formula, symmetry, method, average volume per atom [Å³ per atom]
CoAl₃O₆, "R3, no. 146", r2SCAN+U, 9
PaAl₂, "Fd-3m, no. 227", r2SCAN, 20
Cs2ZnSiTe4, I-42m, r2SCAN, 37
Ti2NiPt, Pmm2, r2SCAN, 15